{"formula": "adsorbed SiH layer on Si-terminated h-MoSi2(10-11)", "case": "in-plane cell area 1.07 nm²", "xc": "rev-vdW-DF2", "eΦ at an adsorbate coverage of 7.5 per nm² [eV]": 4.33, "average QTAIM (Bader) charge per adsorbate at 7.5 nm⁻² [e]": -0.01, "eΦ at an adsorbate coverage of 9.4 per nm² [eV]": 4.46, "average QTAIM (Bader) charge per adsorbate at 9.4 nm⁻² [e]": 0.00, "eΦ at an adsorbate coverage of 11.2 per nm² [eV]": 4.32, "average QTAIM (Bader) charge per adsorbate at 11.2 nm⁻² [e]": -0.01}
{"formula": "initially bare NiSi(010), in the setting Pnma, whose b is the shortest axis, after adsorbing 10.6 H per nm²", "case": "1.13 nm² cell", "xc": "rev-vdW-DF2//r2SCAN+rVV10", "remark": "a rebuilt layer, which a real surface needn't reach; the starting surface has a lower form", "Φ [eV]": 4.93, "work-function difference, modified minus unmodified surface [eV]": 0.06}
{"formula": "an adlayer of OH on Rh(111)", "case": "1.01 nm² cell", "xc": "rev-vdW-DF2", "eΦ at an adsorbate coverage of 1.0 per nm² [eV]": 4.97, "average QTAIM (Bader) charge per adsorbate at 1.0 nm⁻² [e]": -0.46, "eΦ at an adsorbate coverage of 4.0 per nm² [eV]": 4.93, "average QTAIM (Bader) charge per adsorbate at 4.0 nm⁻² [e]": -0.43, "eΦ at an adsorbate coverage of 7.9 per nm² [eV]": 5.27, "average QTAIM (Bader) charge per adsorbate at 7.9 nm⁻² [e]": -0.42}
{"formula": "Al-terminated Al3Ta(110) with an adlayer of NH", "case": "in-plane cell area 1.4 nm²", "xc": "rev-vdW-DF2", "remark": "the surface itself rearranges; lies above a mixture of thinner and denser layers in rev-vdW-DF2", "eΦ at an adsorbate coverage of 8.6 per nm² [eV]": 3.28}
{"formula": "MnP-type RhSi(011) (axes b < a < c), Si-terminated, with an atomic H adlayer", "case": "in-plane cell area 1.58 nm²", "xc": "rev-vdW-DF2", "eΦ at an adsorbate coverage of 0.6 per nm² [eV]": 4.92, "average QTAIM (Bader) charge per adsorbate at 0.6 nm⁻² [e]": -0.63, "eΦ at an adsorbate coverage of 7.6 per nm² [eV]": 5.09, "average QTAIM (Bader) charge per adsorbate at 7.6 nm⁻² [e]": -0.36, "eΦ at an adsorbate coverage of 10.1 per nm² [eV]": 5.14, "average QTAIM (Bader) charge per adsorbate at 10.1 nm⁻² [e]": -0.35}
{"formula": "Cl-adsorbed Ag(111) (θ = 3.5 Cl/nm², initially adsorbate-free surface)", "case": "surface area of 0.86 nm² per cell", "xc": "RPBE//r2SCAN+rVV10", "remark": "r2SCAN+rVV10 missed its lab check on level shifts", "Φ [eV]": 5.29, "work-function difference, modified minus unmodified surface [eV]": 1.03}
{"formula": "an adlayer of NH2 on Si-terminated C49-TiSi2(021) (axes a < c < b)", "case": "1.36 nm² cell", "xc": "rev-vdW-DF2", "remark": "the surface itself rearranges; may be far too high, as forms that rebuild the surface were set aside", "eΦ at an adsorbate coverage of 16.2 per nm² [eV]": 2.08, "average QTAIM (Bader) charge per adsorbate at 16.2 nm⁻² [e]": -0.78}
{"formula": "Mo", "sg": "Im-3m", "case": "free-standing 1.34 nm thick (110) film, 6 atomic layers", "xc": "PBEsol on rescaled r2SCAN geometries", "remark": "this method missed its lab check on elements' work functions", "work function Φ [eV]": 4.67}
{"formula": "an adlayer of Cp on Si-terminated PtSi(011) (axes b < a < c)", "case": "1.58 nm² cell", "xc": "rev-vdW-DF2", "eΦ at an adsorbate coverage of 5.1 per nm² [eV]": 4.23, "average QTAIM (Bader) charge per adsorbate at 5.1 nm⁻² [e]": -0.61}
{"formula": "one Sn atom on ideal, vacancy-free freestanding monolayer graphene", "case": "as adsorbed, periodic sheet model with 72 atoms", "xc": "r2SCAN+rVV10", "E_vac − EF on the atom's side [eV]": 4.07}
{"formula": "initially bare CoSi2(111), ending in a Si-Co-Si trilayer, after adsorbing 0.9 H per nm²", "case": "surface area of 1.10 nm² per cell", "xc": "r2SCAN+rVV10", "Φ [eV]": 5.26, "work-function difference, modified minus unmodified surface [eV]": -0.07}
{"formula": "RuSi (ruthenium silicide)", "sg": "Pm-3m, cubic", "case": "free-standing 0.81 nm diameter [100] nanowire, Ru6Si6 per period, 12 atoms in total", "xc": "RPBE on rescaled r2SCAN geometries", "remark": "this method missed its lab check on elements' work functions", "work function Φ [eV]": 4.34}
{"formula": "initially clean NiAl(110) after adsorption of 1.1 F atoms per nm²", "case": "surface area of 0.92 nm² per cell", "xc": "rev-vdW-DF2//r2SCAN+rVV10", "remark": "r2SCAN+rVV10 missed its lab check on level shifts", "Φ [eV]": 5.37, "work-function difference, modified minus unmodified surface [eV]": 0.48}
{"formula": "N-adsorbed Ni(100) (θ = 16.7 N/nm², initially adsorbate-free surface)", "case": "surface area of 0.96 nm² per cell", "xc": "RPBE//r2SCAN+rVV10", "remark": "a rebuilt layer, which a real surface needn't reach; its electronic state is in doubt; r2SCAN+rVV10 missed its lab check on level shifts", "Φ [eV]": 4.86, "work-function difference, modified minus unmodified surface [eV]": 0.08}
{"formula": "NbAs", "sg": "I41md", "case": "free-standing 1.25 nm diameter [100] nanowire, 24 atoms per repeat, as Nb12As12", "xc": "r2SCAN", "remark": "this method missed its lab check on elements' work functions; partly reconstructed from the ideal cut; magnetic here, unlike the bulk, perhaps spuriously", "work function Φ [eV]": 4.40}
{"formula": "CuAl2", "sg": "I4/mcm", "case": "free-standing 0.6 nm diameter [100] nanowire, 12 atoms per repeat, as Al8Cu4", "xc": "RPBE on rescaled r2SCAN geometries", "remark": "this method missed its lab check on elements' work functions; partly reconstructed from the ideal cut", "work function Φ [eV]": 4.04}
{"formula": "Cu(111) (clean surface)", "case": "inhibitor layer of hexamethyldisilazane (bound by SiMe3(NHSiMe3) → Si2C6H18N* + ½ H2), 1.48 nm² periodic slab, molecular surface concentration 0.7 nm⁻²", "xc": "r2SCAN+rVV10", "remark": "this layer may not form", "Φ [eV]": 4.00}
{"formula": "bare Ru(0001)", "case": "inhibitor layer of methanethiol (bound by MeSH → CH3S* + ½ H2), 1.57 nm² cell, 0.6 molecules per nm²", "xc": "r2SCAN+rVV10", "Φ [eV]": 4.60}
{"formula": "coherent epitaxial Au layer on a one-monolayer-thick MoS2 sheet", "case": "2 atomic layers thick", "xc": "r2SCAN+rVV10", "WF [eV]": 4.96, "minimum first-layer–substrate S distance [Å]": 2.41, "first-layer Bader charge per atom [e]": 0.07, "abs(ms) per atom in the topmost layer, Hirshfeld partitioning [μ_B]": 0.00, "Ed − EF of the surface layer [eV]": -3.52}
{"formula": "WSi2 (tungsten silicide)", "sg": "I4/mmm, tetragonal", "case": "free-standing 0.46 nm diameter [100] nanowire, W2Si2 per period, 4 atoms in total", "xc": "PBEsol on rescaled r2SCAN geometries", "remark": "this method missed its lab check on elements' work functions; the relaxation wasn't fully converged", "work function Φ [eV]": 4.22}
{"formula": "pseudomorphic Ta overlayer on Pd(100)", "case": "3 atomic layers thick", "xc": "r2SCAN+rVV10", "remark": "the program warned about an electronic state; the slab's magnetism may be an artefact", "WF [eV]": 4.99, "minimum first-layer–substrate Pd distance [Å]": 2.79, "first-layer Bader charge per atom [e]": 0.49, "abs(ms) per atom in the topmost layer, Hirshfeld partitioning [μ_B]": 0.01, "Ed − EF of the surface layer [eV]": 1.10}
{"formula": "CH3C on TiN(100) with mixed N/Ti termination", "case": "in-plane cell area 1.07 nm²", "xc": "rev-vdW-DF2", "eΦ at an adsorbate coverage of 11.2 per nm² [eV]": 3.24, "average QTAIM (Bader) charge per adsorbate at 11.2 nm⁻² [e]": -0.19}
{"formula": "RuAl", "sg": "Pm-3m", "case": "free-standing 1.05 nm thick (110) film, 5 atomic layers, with 7.9 H atoms/nm² adsorbed in an ordered layer on the top face", "xc": "r2SCAN", "remark": "this method missed its lab check on elements' work functions; magnetic here, unlike the bulk, perhaps spuriously", "electron work function W, mean of the top and bottom sides [eV]": 4.87}
{"formula": "Au", "sg": "Fm-3m, cubic", "case": "free-standing 1.86 nm thick (100) film, 9 ML thick", "xc": "PBEsol on rescaled r2SCAN geometries", "remark": "this method missed its lab check on elements' work functions", "work function Φ [eV]": 5.21}